Simulation summary

Task: estimate the PBE0-D3(BJ)//ωB97X-D3(BJ) result for the gas-phase dissociative ionization e⁻ + MoFCl3 → MoCl3 + F⁺ + 2 e⁻ (remark: not checked against measurements).
Answer: thermochemical threshold E<sub>th</sub>(0 K) 21.99 eV

Task: estimate the ωB97M-V//ωB97X-D3(BJ) result for the gas-phase ion-pair formation e⁻ + Co(CO)(NO)(PF3) → Co(CO)(NO)⁺ + PF3⁻ + e⁻ (remark: not checked against measurements; spin-contaminated).
Answer: thermochemical threshold E<sub>th</sub>(0 K) 8.70 eV

Q: What does ωB97M-V//ωB97X-D3(BJ) give for the reaction PtF<sub>2</sub>(g) + e⁻ → PtF(g) + F⁻(g) (remark: not checked against measurements)?
A: The thermochemical threshold E<sub>th</sub>(0 K) is 1.03 eV.

Task: estimate the r2SCAN-D4//ωB97X-D3(BJ) result for the gas-phase dissociative electron attachment e⁻ + SiHEt3 → SiEt3 + H⁻ (remark: not checked against measurements).
Answer: thermochemical threshold E<sub>th</sub>(0 K) 3.12 eV

Task: estimate the PBE0-D3(BJ)//ωB97X-D3(BJ) result for the gas-phase dissociative ionization e⁻ + ZnMe(iBu) → Zn(iBu) + CH3⁺ + 2 e⁻ (remark: not checked against measurements).
Answer: thermochemical threshold E<sub>th</sub>(0 K) 12.98 eV

Q: What does r2SCAN-D4//ωB97X-D3(BJ) give for the gas-phase ion-pair formation e⁻ + CHBrI → CHI⁺ + Br⁻ + e⁻ (remark: not checked against measurements)?
A: The thermochemical threshold E<sub>th</sub>(0 K) is 8.42 eV.

Task: estimate the ωB97M-V//ωB97X-D3(BJ) result for the gas-phase dissociative electron attachment e⁻ + CF3C≡CH → CF3CC + H⁻ (parent molecule: 3,3,3-trifluoropropyne) (remark: not checked against measurements).
Answer: thermochemical threshold E<sub>th</sub>(0 K) 5.13 eV

Task: estimate the PBE0-D3(BJ)//ωB97X-D3(BJ) result for the gas-phase dissociative ionization e⁻ + TiCl4(OH2) → TiCl4⁺ + H2O + 2 e⁻ (remark: not checked against measurements).
Answer: thermochemical threshold E<sub>th</sub>(0 K) 11.44 eV